{"compound": "Bi₉I₂", "space_group": "P2₁/m", "method": "r²SCAN+rVV10", "interband contribution to ε2 at 3 eV": 21, "interband contribution to ε2 at 5 eV": 4.2}
{"compound": "Cs(C₂HO₄)(C₂H₂O₄)·2H₂O", "space_group": "P1̄", "method": "r²SCAN+rVV10", "Cs 5p PDOS per atom integrated over occupied states": 6.0, "centroid of the occupied Cs 5p PDOS (E_VBM = 0) [eV]": -5.36, "H 1s PDOS per atom integrated over occupied states": 0.4, "centroid of the occupied H 1s PDOS (E_VBM = 0) [eV]": -7.45, "C 2p PDOS per atom integrated over occupied states": 1.9, "centroid of the occupied C 2p PDOS (E_VBM = 0) [eV]": -6.36}
{"compound": "LaPd4Bi", "space_group": "F-43m", "method": "r2SCAN meta-GGA", "density of states at the Fermi level [per eV per atom]": 1.22}
{"compound": "YPd3Ga2", "space_group": "P6/mmm", "method": "r2SCAN meta-GGA", "formation energy per atom [eV atom⁻¹]": -0.80}
{"compound": "Na3Li3MnBr8", "space_group": "R-3m", "method": "r²SCAN+U+rVV10", "E(VB) − E(VB−1) in the spin channel of the valence-band maximum [eV]": 0.14}
{"compound": "Hf₃Pt₂CuZn₃", "space_group": "P6̄2m", "method": "r2SCAN meta-GGA", "interband contribution to ε2 at 0.5 eV": 66, "interband contribution to ε2 at 0.75 eV": 35, "interband contribution to ε2 at 1 eV": 27, "interband contribution to ε2 at 1.25 eV": 24, "interband contribution to ε2 at 1.5 eV": 26, "interband contribution to ε2 at 2 eV": 25}
{"compound": "Rh₅Sn", "space_group": "C2/m", "method": "r2SCAN meta-GGA", "spectral width of the indefinite-permittivity range [eV]": 0.00, "mean ε2 over 800–2500 nm (interband only, no Drude term)": 82}
{"compound": "SrSe", "space_group": "R3m", "method": "r²SCAN+rVV10 shifted to the HSE06 gap", "long-wavelength limit of the optical refractive index n∞": 2.19, "ε∞": 4.81, "index of refraction at 589 nm": 2.31, "long-wavelength birefringence": 0.065, "589 nm birefringence": 0.083, "Abbe coefficient": 14, "expt.": "SrSe (Fm-3m): refractive index = 2.22 (at 589 nm); SrSe (rock-salt, Fm-3m): electronic permittivity = 4.8"}
{"compound": "Fr2LiAlP2", "space_group": "Ibam", "method": "r²SCAN+rVV10", "energy above the convex hull [meV per atom]": 0.0, "theoretical density [g/cm3]": 5.32, "formation energy with SOC [eV atom⁻¹]": -0.745}
{"compound": "LaCoCuAl₅", "space_group": "Imm2", "method": "r2SCAN meta-GGA", "mean ε2 over 800–2500 nm (interband only, no Drude term)": 31}
{"compound": "SrYAl₆", "space_group": "Pmm2", "method": "r2SCAN meta-GGA", "lightness in the CIE L*a*b* color space": 84, "a* value": 0.00, "b* value": 1, "CIE 1976 a,b chroma": 1}
{"compound": "BaLaPd4Sn2", "space_group": "P-6m2", "method": "r2SCAN meta-GGA", "reflectance trough wavelength [nm]": 600, "reflectance at the dip minimum [%]": 36}